Q: What does r2SCAN meta-GGA give for Hf3C2 (R-3m)?
A: The mean net atomic charge of Hf from Bader analysis is 1.45 e and the mean net atomic charge of C from Bader analysis is -2.18 e.

Q: What does r2SCAN meta-GGA give for strontium carbonate (SrCO3) (P2_1/m)?
A: The mean net atomic charge of Sr from Bader analysis is 1.70 e, the mean net atomic charge of C from Bader analysis is 2.34 e and the mean net atomic charge of O from Bader analysis is -1.35 e.

Task: estimate the r2SCAN meta-GGA result for BiGaSbO6 (P-31c).
Answer: mean net atomic charge of Bi from Bader analysis 2.30 e, mean net atomic charge of Ga from Bader analysis 2.02 e, mean net atomic charge of Sb from Bader analysis 3.06 e and mean net atomic charge of O from Bader analysis -1.23 e

Q: What does r2SCAN meta-GGA give for MnPt2 (Cmcm)?
A: The mean net atomic charge of Mn from Bader analysis is 1.05 e and the mean net atomic charge of Pt from Bader analysis is -0.52 e.